crystal & space group & theory & result \\
\hline
MnO$_{6}$Sr$_{2}$Ti & #123 & r2SCAN+U shifted to the HSE06 gap & ordinary refractive index at 589 nm 2.75; n$_{c}$(589 nm) 2.50 \\
Cu$_{2}$Pd$_{8}$Pt & #12 & r2SCAN & intraband plasma frequency 4.30 eV; square root of the mean-square Fermi velocity 2.91 ×10⁵ m/s; ρ$_{0}$ × λ 10.2 ×10⁻¹⁶ Ω m²; ω$_{p}$,min 4.09 eV; maximum plasma frequency 4.53 eV; ρ$_{0λ}$ along the best axis 9.16 ×10⁻¹⁶ Ω m² \\